DFT results

With B2GP-PLYP-D3(BJ)//ωB97X-D3(BJ), we obtain for the gas-phase dissociative ionization e⁻ + RhMe(CO) → RhMe + CO⁺ + 2 e⁻ (remark: not checked against measurements; a ground state's spin is unsure) a thermochemical threshold energy at 0 K of 16.39 eV. With r²SCAN+rVV10, we obtain for a (001)-oriented SrRuO$_3$/P4mm-BaTiO$_3$/SrRuO$_3$ heterostructure with RuO$_2$-terminated electrodes under short-circuit boundary conditions (17 cation planes thick, ending in BaO, cubic perovskite SrRuO3 strained to fit the film, abrupt single-domain model, with Pb in place of all the outermost cations at its top interface, polarized toward the top interface, planes counted from the interface that the polarization points away from) (remark: not checked against measurements) a density of states at the Fermi level in cation plane 7 of 8.6e-07 per eV per cation, a density of states at the Fermi level in cation plane 8 of 1.3e-06 per eV per cation, a density of states at the Fermi level in cation plane 9 of 1.4e-07 per eV per cation, a density of states at the Fermi level in cation plane 10 of 1.4e-05 per eV per cation, a density of states at the Fermi level in cation plane 11 of 1.7e-06 per eV per cation and a density of states at the Fermi level in cation plane 12 of 0.00025 per eV per cation. With ωB97M-V//r²SCAN+rVV10, we obtain for the reaction SiHCl(g) → SiHCl* (addition to dangling bonds; the Si atom bridges the two sites) at an atom of a step's edge and a top atom bonded to it (bare Si and bare C) on otherwise H-covered 4H-SiC(000-1) with bilayer steps (2.62 nm² cell) (remark: not checked against measurements; other bonds change too) a reaction energy (from the separated reactants to the product) of -3.30 eV. Calculations on a B interstitial defect ($\mathrm{B_{i}}$) in monoclinic HfO$_2$ (defect charge -1, C1 point symmetry) with RPBE at r²SCAN's lattice yield a bond length B-O (at the defect) of 1.416 Å. Calculations on a C atom (in C5H8O2; bonded to H and 2 C) of reacted acetylacetone (enol) (inserted into a surface Ge-Si bond) on Si$_{0.5}$Ge$_{0.5}$(100) with every Si–Ge dimer saturated by OH (on Si) and H (on Ge), adjacent dimers in a row oppositely oriented (surface coverage 0.82 nm⁻²) with r²SCAN on r²SCAN+rVV10 geometries (remark: one random arrangement of the alloy; other products may be lower) yield a Bader charge of C (ground state) of -0.04 e, a Bader charge of C (with the core hole, counting its charge) of -1.24 e and an adsorbate's gain of Bader electrons with the core hole (which overstates the charge transfer) of 0.26. With TASK on r²SCAN geometries, we obtain for 3C-SiC (F-43m) with Bi on 6.25% of the C sites (3.0×10²¹ cm⁻³) (periodic array of neutral dopants, at the undoped r2SCAN lattice, no spin-orbit coupling) (remark: not checked against measurements; one dopant per cell can't show mixed charge states) a number of free electrons per dopant of 1. Calculations on an unsupported (111) film with a thickness of 0.78 nm, made of AlIr (Pm$\bar{3}$m) (9 atomic planes, top and bottom surfaces terminated by aluminum) with RPBE on rescaled r²SCAN geometries (remark: not checked against measurements) yield an excess energy over the bulk crystal (0 K, surplus atoms referred to Al metal) of 0.278 eV/atom and an excess energy per nominal surface area (0 K, surplus atoms referred to Al metal) of 1.26 J/m². With r²SCAN+rVV10, we obtain for monoclinic (P21/c) HfO2 with Y on 6.25% of the cation sites and compensating vacancies on 1.56% of the O sites (clamped to the polar phase's (001) plane at +3% biaxial strain, in its own lowest orientation, one quasi-random Hf30Y2O63 cell) a volume per cation site of 35.18 Å³ and a mean in-plane stress (positive if tensile) of 3.8 GPa.